Computed values

Task: estimate the r2SCAN+D3(BJ)-ATM+SOC result for the (110) surface of Sr4Mg3 [I4/mmm] (8.6 Å film) (remark: doubtful: it includes the strain energy of another functional's geometry).
Answer: surface formation energy 0.48 J/m^2

Q: What does MACE-MPA-0 (machine-learned potential) give for SrRuGe3 (100) [I4mm] (film thickness 6.6 Å)?
A: The surface formation energy is 0.82 J/m^2.

Task: estimate the PBEsol result for the (100) surface of LaBiTe [Pnma] (8.0 Å film).
Answer: surface formation energy 1.01 J/m^2

Q: What does HSE06 give for Cu3BiSe4 (010) [Pmn2_1] (film thickness 13.7 Å) (remark: doubtful: it includes the strain energy of another functional's geometry)?
A: The surface formation energy is 0.27 J/m^2.

Q: What does HSE06 give for the (101) surface of CoCuSn4 [P4/mmm] (14.4 Å film) (remark: doubtful: it includes the strain energy of another functional's geometry)?
A: The surface formation energy is 0.60 J/m^2.

Task: estimate the r2SCAN+SOC result for MgZr (110) [P4/nmm] (film thickness 10.8 Å) (remark: doubtful: it includes the strain energy of another functional's geometry).
Answer: surface formation energy 1.40 J/m^2

Q: What does Stillinger-Weber (force field) give for ordered CdS0.2Te0.8 (11-20) [R3m] (film thickness 9.0 Å)?
A: The surface formation energy is 0.59 J/m^2.

Q: What does PBEsol give for ordered In0.8Ga0.2Te0.8Se0.2 (100) [Imm2] (film thickness 6.4 Å)?
A: The surface formation energy is 0.42 J/m^2.

Task: estimate the HSE12s result for AuCu2Zn (110) [Pmm2] (film thickness 10.8 Å) (remark: doubtful: it includes the strain energy of another functional's geometry).
Answer: surface formation energy 0.98 J/m^2

Q: What does PET-OMat-S (machine-learned potential) give for the (100) surface of Hf4CN [I41md] (7.5 Å film)?
A: The surface formation energy is 1.93 J/m^2.

Task: estimate the r²SCAN result for CeCo2Ge2 (100) [I4/mmm] (film thickness 4.0 Å) (remark: doubtful: it includes the strain energy of another functional's geometry).
Answer: surface formation energy 1.41 J/m^2

Q: What does r²SCAN give for La3CoAl3Si2 (10-10) [P-62m] (film thickness 12.2 Å)?
A: The surface formation energy is 1.04 J/m^2.

Q: What does HSE06 give for PdPtSb2 (10-10) [P-3m1] (film thickness 7.1 Å) (remark: doubtful: it includes the strain energy of another functional's geometry)?
A: The surface formation energy is 0.77 J/m^2.

Task: estimate the mBEEF result for NbNiSn (110) [F-43m] (film thickness 6.3 Å) (remark: doubtful: it includes the strain energy of another functional's geometry).
Answer: surface formation energy 1.57 J/m^2

Q: What does MS-B86bl give for the (110) surface of HfTiMoCo [F-43m] (4.4 Å film) (remark: doubtful: it includes the strain energy of another functional's geometry)?
A: The surface formation energy is 2.23 J/m^2.

Q: What does r2SCAN+rVV10 give for Ga3BN3P (11-20) [P3m1] (film thickness 6.4 Å) (remark: doubtful: it includes the strain energy of another functional's geometry)?
A: The surface formation energy is 1.70 J/m^2.

Task: estimate the r2SCAN+SOC result for ordered In0.25Al0.75P0.25As0.75 (11-20) [R3m] (film thickness 6.1 Å) (remark: doubtful: it includes the strain energy of another functional's geometry).
Answer: surface formation energy 0.86 J/m^2

Q: What does PBEsol give for ordered Cs0.2Rb0.8F (100) [C2/m] (film thickness 17.4 Å)?
A: The surface formation energy is 0.44 J/m^2.

Q: What does HSE06 give for the (100) surface of Ni7In3 [C2/m] (6.5 Å film) (remark: doubtful: it includes the strain energy of another functional's geometry)?
A: The surface formation energy is 1.46 J/m^2.

Task: estimate the HSE06 result for Mg6In2N (111) [Fm-3m] (film thickness 15.3 Å) (remark: doubtful: it includes the strain energy of another functional's geometry).
Answer: surface formation energy 0.59 J/m^2

Task: estimate the PET-OMat-S (machine-learned potential) result for TaPt (110) [Pmma] (film thickness 8.7 Å).
Answer: surface formation energy 2.47 J/m^2

Task: estimate the r²SCAN result for FrRbMnF6 (110) [F-43m] (film thickness 9.4 Å).
Answer: surface formation energy 0.16 J/m^2

Task: estimate the PET-OMat-S (machine-learned potential) result for the (001) surface of RuAsSe [P21/c] (5.7 Å film).
Answer: surface formation energy 0.77 J/m^2

Task: estimate the SCAN+rVV10 result for γ-manganese selenide (10-10) (film thickness 3.6 Å) (remark: not the ground state; doubtful: it includes the strain energy of another functional's geometry).
Answer: surface formation energy 0.45 J/m^2